Calculated properties

With HSE, we obtain for TiTcFeSb (No. 216) a calculated band-gap energy of 1.3 eV.